Within RPBE//r²SCAN+rVV10, the etch step (*O)2(*S)SiF + HCl(g) → (*O)(*S)SiClF + *OH (HCl breaking the Si-O back bond; S in place of one of the site's O neighbours) on α-cristobalite SiO2(101) with 4.9 Q3 silanols per nm² (cell area 1.63 nm²) (remark: r2SCAN+rVV10 missed its lab check on barriers) is found to have a barrier height measured from the adsorbed state of 1.53 eV, a transition-state energy relative to the separated reactants of 1.49 eV and an energy barrier for the back reaction of 0.33 eV.
an isolated slab with 6 metal-atom layers built from bulk ferroelectric Pca21 HfO2 in the (100) orientation (polarization axis c, -3% applied biaxial strain, adsorbate-free) was studied in HSE06 on r²SCAN+rVV10 geometries (remark: this method missed its lab check; the k-mesh can miss a band edge), where its ionisation energy from the bulk band edge (mean of both faces) equals 8.93 eV.
Within r²SCAN with semicore states, an O atom (bonded to 1 In and 2 Ga at 1.86 to 2.20 Å) in amorphous InGaZnO4 (cooled at 3 K/ps) (defect-free, quenched sample 7) (remark: such values missed their lab check; a learned potential made the glass) is found to have a C_Q(¹⁷O) of 5.75 MHz.
The etch step (*Si)GeF3 + HF(g) → *SiH + GeF4(g) (HF breaking the last Ge-Si back bond; once the site has reacted with 2 F2; Ge in place of the reacting Si atom) on dimer-reconstructed Si(100)-(2×1) surface with each dimer atom capped by one F (cell area 1.18 nm²) was studied in transition-state theory on ωB97M-V//r²SCAN+rVV10 with a CCSD(T) cluster correction (remark: r2SCAN+rVV10 missed its lab check on barriers), where its log10 of the pseudo-first-order rate constant in s⁻¹ per free site, from the gas at 1 Torr and 25 °C equals -31.7, its log10 of the pseudo-first-order rate constant in s⁻¹ per free site, from the gas at 1 Torr and 250 °C equals -16.9, its log10 of the pseudo-first-order rate constant in s⁻¹ per free site, from the gas at 1 Torr and 600 °C equals -8.9, its log10 of the rate coefficient in s⁻¹ for crossing the activation barrier from the adsorbed state, 25 °C equals -26.7, its log10 of the rate coefficient in s⁻¹ for crossing the activation barrier from the adsorbed state, 250 °C equals -9.9 and its log10 of the rate coefficient in s⁻¹ for crossing the activation barrier from the adsorbed state, 600 °C equals -0.9.
an isolated neutral Li–Ge atom pair (pair energy minus the sum of the isolated-atom energies, lowest state found) was studied in scalar-relativistic ωB97M-V (remark: not checked against measurements), where its interaction potential at an internuclear distance of 0.7 Å equals 79.04 eV, its interaction potential at an internuclear distance of 0.8 Å equals 48.69 eV, its interaction potential at an internuclear distance of 0.9 Å equals 31.23 eV, its interaction potential at an internuclear distance of 1 Å equals 20.78 eV, its interaction potential at an internuclear distance of 1.1 Å equals 14.20 eV and its interaction potential at an internuclear distance of 1.2 Å equals 9.855 eV.
the gas-phase dissociative electron attachment e⁻ + InMe2Br → InMe2 + Br⁻ was studied in CCSD(T)//ωB97X-D3(BJ) (remark: not checked against measurements), where its thermodynamic threshold energy at 0 K equals 0.54 eV.
a TiN/a-Ta2O5/TiN metal–insulator–metal (MIM) stack with (001) electrode faces (the stack's interface 2) was studied in r²SCAN (remark: one small model of the interface), where its number of N-Ta bonds per unit area across the electrode/oxide interface equals 4.3 per nm², its mean electrode-to-oxide N-Ta bond length equals 2.14 Å, its number of Ti-O bonds per unit area across the electrode/oxide interface equals 10.3 per nm² and its mean electrode-to-oxide Ti-O bond length equals 2.12 Å.
Within r²SCAN+rVV10, Co(CO)3(NO) on the bare iridium (111) surface (non-dissociative adsorption, θ = 0.98 nm⁻²) (remark: at best metastable, as a reacted form is lower in r2SCAN+rVV10) is found to have a surface deformation energy of 0.75 eV, an adsorbate deformation energy of 2.94 eV, an interaction energy of adsorbate and substrate frozen in their adsorbed geometries of -7.38 eV and a nonlocal dispersion contribution to the adsorption energy of -0.73 eV.
Within RPBE//rev-vdW-DF2, the reaction cyclo[C(CH2CH3)(SiH3)CHCHCHCH]* → cyclo[C(CH2CH3)(SiH2)CHCHCHCH]* + H* on Si-terminated NiSi2(111) (remark: not checked against measurements) is found to have a reaction energy with each species adsorbed separately of -0.63 eV.
Within r²SCAN, antipolar Pbca-HfO2 with 6.25% of the host cations replaced by yttrium and 6.25% by tantalum (zero external stress, random alloy modelled by one Hf28Y2Ta2O64 SQS) (remark: not checked against measurements) is found to have a relative energy with respect to the ferroelectric Pca2_1 phase of -15.3 meV per formula unit.
O vacancy near the amorphous SiO2/amorphous InGaZnO4 interface (interface 1, depth 6.4 Å into a-InGaZnO4, CN(Ga) = 1, CN(In) = 1, CN(Zn) = 1) was studied in HSE06 (remark: one site in one model; shallow levels aren't counted; a nearby site is lower; a lower state of another sort isn't counted; a lower structure may be missing), where its q for E_VBM ≤ EF ≤ E_CBM in a-InGaZnO4 equals 2 e.
Within HSE06 on r²SCAN geometries, glide on (0001) with slip vector 1/3[11-20] in rhombohedral Ga2O3 (gallia) [R-3c, no. 167] (interplanar spacing 0.59 Å at the slip plane) (remark: not checked against measurements) is found to have an unstable SFE with out-of-plane relaxation only of 2439 mJ/m².
A vanadium atom occupying a titanium lattice site in rutile titania [P42/mnm, no. 136] was studied in r²SCAN with HSE06 band edges (remark: less sure for a partly filled d or f shell; the host's gap is unsure; this method missed its lab check), where its (1+/0) level relative to the valence band maximum equals 1.92 eV, its (1+/0) level's depth below the conduction band minimum equals 1.46 eV, its (0/1−) level relative to the valence band maximum equals 2.32 eV, its (0/1−) level's depth below the conduction band minimum equals 1.06 eV, its (1−/2−) level relative to the valence band maximum equals 2.87 eV and its (1−/2−) level's depth below the conduction band minimum equals 0.51 eV.
An In atom (with a share of the trapped electrons; neighbours O at 2.06, 2.24 and 2.25 Å; nearest metal In at 2.89 Å; 4.09 Å from the defect) at interstitial H (charge -1; as a hydroxyl; nearest metals Zn at 2.3 Å, Zn at 2.5 Å, In at 2.5 Å, In at 2.8 Å and Ga at 3.0 Å) in amorphous In-Ga-Zn oxide (In:Ga:Zn = 3:1:1) was studied in r²SCAN (remark: a learned potential made the glass; metals trap two of the electrons, and in HSE06 such forms are almost never as stable as charge +1; includes a lasting rearrangement of the glass), where its increase in s-electron count within the atomic sphere relative to the same atom without the defect equals 0.23.
An O atom (bonded to 2 Ga and 1 Zn; 3.49 Å from the defect) at interstitial H (charge -1; as a hydroxyl; nearest metals Zn at 2.6 Å, Zn at 2.6 Å, Zn at 2.6 Å, Zn at 2.7 Å and Zn at 2.7 Å) in amorphous Ga-Zn mixed oxide with a molar Ga-to-Zn ratio of 2:1 was studied in r²SCAN (remark: such values missed their lab check; a learned potential made the glass; metals trap two of the electrons, and in HSE06 such forms are almost never as stable as charge +1; includes a lasting rearrangement of the glass; the sign means little, as η is near 1), where its C_Q(¹⁷O) equals 4.48 MHz and its asymmetry parameter of the nuclear quadrupole interaction equals 0.96.
Within RPBE, In/Co(0001) surface alloy with 0.25 ML In in the top layer (remark: the added element's arrangement is assumed) is found to have a work function φ of 4.10 eV.
the reaction SiH2F* → SiH2* + F* on Si-terminated NbSi2(10-12) was studied in RPBE//rev-vdW-DF2 (remark: the surface itself rearranges), where its transition-state energy relative to the adsorbed reactant equals 0.41 eV.
Within transition-state theory on HSE06-D3(BJ) on r²SCAN+rVV10 geometries, one He atom on free-standing monolayer 1T-HfS2 with one S vacancy in the upper face (remark: not checked against measurements; rough, by a factor of ten or more; no tunnelling) is found to have a decadic logarithm of the sheet penetration rate (s⁻¹ per opening, from free gas at 1 bar, 25 °C) of -31.7 and a decadic logarithm of the sheet penetration rate (s⁻¹ per opening, from free gas at 1 bar, 400 °C) of -10.3.
Within RPBE//r²SCAN+rVV10, the reaction WF6 → WF5* + F* (with further changes of bonds) on disordered RuO2 layer on Ru(0001), with 3.8 OH per nm² (a model of ruthenium's native oxide) (1.57 nm² cell) (remark: not checked against measurements; its electronic state is in doubt; one patch of a glass that a learned potential made; other bonds change too) is found to have a ΔE, separated reactants → adsorbed products, annealed surface of -0.38 eV.
a Si dangling bond (backed by three O) with added F near the interface of SiO2 on Si(001) (3.1 Å into the amorphous SiO2 from interface 1) was studied in HSE06 (remark: one site in one model), where its integrated spin density in charge state 0 equals 0.00 μ_B, its minimum bond length at the F atom (F–Si bond), charge state 0 equals 1.579 Å and its intrinsic atomic orbital charge, F atom, q = 0 equals -0.54 e.
a freestanding β-phase ZrNCl monolayer with one Zr atom replaced by Cl was studied in rev-vdW-DF2 (remark: the same atoms are lower as another defect; not checked against measurements), where its formation energy when neutral (from Cl2 gas and hcp Zr) equals 10.69 eV.
CCHCH2CCCH2CH2CO* on Ru(0001) was studied in optB88-vdW//rev-vdW-DF2 (remark: the same calculation in rev-vdW-DF2 missed its lab check), where its ΔEf (vs. CH4(g), H2O(g), H2(g)) equals 6.58 eV.
An O atom (bonded to 1 In and 3 Zn; 2.62 Å from the defect) at an O vacancy holding two H (charge +2; as one H on metal and a hydroxyl; the missing O was bonded to 1 Ga and 3 Zn; nearest metals Ga at 1.7 Å, Zn at 2.1 Å, Zn at 2.2 Å, Zn at 2.7 Å and Ga at 3.0 Å) in amorphous phase of In-Ga-Zn-O with 1:3:2 cation stoichiometry was studied in r²SCAN (remark: not checked against measurements; a learned potential made the glass; includes a lasting rearrangement of the glass; without the cell's charged background, about 0.2 eV higher per unit of positive charge; with the core hole its sign may differ), where its initial-state contribution to the O 1s binding energy shift from the average over O atoms in the defect-free film equals -0.08 eV and its O 1s BE shift (initial state only, same atom, defective minus pristine) equals 0.64 eV.
gaseous TiCl(OH) (name: chloro(hydroxo)titanium) was studied in ωB97M-V without VV10//ωB97X-D3(BJ) (remark: not checked against measurements), where its isotropic static electronic polarizability equals 8.94 Å^3.